Computed values

## InBP2 (space group P3m1, #156)
hybrid DFT (HSE06) results
density of states within about 0.4 eV of the Fermi level: 0.048 states/eV per atom

## TiRhPdCu (space group Pmmm), neutral Pd-on-Ti antisite, 32-atom cell
r²SCAN+SOC results
density of states within about 0.4 eV of the Fermi level: 0.372 states/eV per atom

## Nb2Pd (space group Fmmm, #69), W_Nb, 1 in every 18 substituted
r²SCAN+SOC results
density of states within about 0.4 eV of the Fermi level: 0.685 states/eV per atom

## TaNb3V2C3 (space group P3m1, #156)
DFT-PBEsol results
density of states within about 0.4 eV of the Fermi level: 0.554 states/eV per atom

## La5Ni5Cu2 (space group C2/m), Ca substituting for La (11-fold site), 1 in 15
DFT (r2SCAN) results
density of states within about 0.4 eV of the Fermi level: 0.656 states/eV per atom

## Zr3Ir (space group I-42m, #121)
hybrid DFT (HSE06) results
density of states within about 0.4 eV of the Fermi level: 0.886 states/eV per atom

## Hf3PTe3 (space group P21/m), Se substituting for Te (4-fold site), 1 in 12
r²SCAN+D3(BJ)-ATM+SOC results
density of states within about 0.4 eV of the Fermi level: 0.344 states/eV per atom

## Nb5Ga2Sb (space group I4/mcm, #140), Nb_Sb^×, calculated in a cell of 32 atoms
DFT (r2SCAN) results
density of states within about 0.4 eV of the Fermi level: 0.461 states/eV per atom

## Fe4CoNi2 (space group Fmm2, #42)
DFT (r2SCAN) results
density of states within about 0.4 eV of the Fermi level: 0.727 states/eV per atom
spin polarisation near the Fermi level: -61.67 %
largest spin moment on one atom: 2.921 μB

## Nb4InGaC2 (space group P-6m2), neutral Nb interstitial, 32-atom cell
DFT-PBEsol results
density of states within about 0.4 eV of the Fermi level: 0.409 states/eV per atom

## CaB2NbO6 (space group R-3, #148)
OFR2 results
density of states within about 0.4 eV of the Fermi level: 0.691 states/eV per atom

## Fe4PtNi3 (space group P4/mmm, #123), Ni_Fe^×, calculated in a cell of 32 atoms
DFT (r2SCAN) results
density of states within about 0.4 eV of the Fermi level: 0.625 states/eV per atom
spin polarisation near the Fermi level: -55.70 %
net spin moment of the cell: 54.9 μB
largest spin moment on one atom: 3.113 μB

## Y2Ni4AlSi3 (space group P-4m2, #115), Al_Y^×, calculated in a cell of 30 atoms
DFT (r2SCAN) results
density of states within about 0.4 eV of the Fermi level: 0.537 states/eV per atom

## Zr3Ti3V4Si6 (space group Amm2), neutral Si vacancy (next to 2 Si, 2 Ti, 4 V and 3 Zr), 32-atom cell
DFT (r2SCAN) results
remark: doubtful: the average over energy may be far from the value at the Fermi level itself, and can even change the other way
density of states within about 0.4 eV of the Fermi level: 0.671 states/eV per atom

## MgZrRhCu (space group F-43m), neutral Mg vacancy, 32-atom cell
DFT (r2SCAN) results
density of states within about 0.4 eV of the Fermi level: 0.676 states/eV per atom

## CrPd6Sn (space group P4/mmm, #123), V_Sn^×, calculated in a cell of 32 atoms
BEEF-vdW results
density of states within about 0.4 eV of the Fermi level: 1.062 states/eV per atom
spin polarisation near the Fermi level: 37.38 %
net spin moment of the cell: 12.12 μB
largest spin moment on one atom: 3.164 μB

## Pt5Cu3 (space group P1, #1), V_Pt^× (site 4 of 5), calculated in a cell of 24 atoms
DFT (r2SCAN) results
density of states within about 0.4 eV of the Fermi level: 0.831 states/eV per atom

## Sr2TiOsO6 (space group Fm-3m, #225)
DFT-PBEsol results
density of states within about 0.4 eV of the Fermi level: 0.424 states/eV per atom

## Mg7Sb (space group P-6m2)
hybrid DFT (HSE06) results
remark: doubtful
density of states within about 0.4 eV of the Fermi level: 0.352 states/eV per atom

## CaPd2Sn (space group Pna2_1, #33)
hybrid DFT (HSE06) results
density of states within about 0.4 eV of the Fermi level: 0.378 states/eV per atom

## Zr4O (space group R-3, #148), Zr_i^×, calculated in a cell of 30 atoms
DFT-PBEsol results
density of states within about 0.4 eV of the Fermi level: 0.728 states/eV per atom

## Mg2LaPt2 (space group Fmmm, #69)
vdW-DF-C09 results
density of states within about 0.4 eV of the Fermi level: 0.488 states/eV per atom

## MoPd6Zn (space group P4/mmm, #123), Zn_Pd^× (next to 4 Mo and 8 Pd), calculated in a cell of 32 atoms
hybrid DFT (HSE06) results
density of states within about 0.4 eV of the Fermi level: 0.349 states/eV per atom

## ZrNb2N3 (space group R32), neutral Nb-on-Zr antisite, 48-atom cell
DFT (r2SCAN) results
density of states within about 0.4 eV of the Fermi level: 0.320 states/eV per atom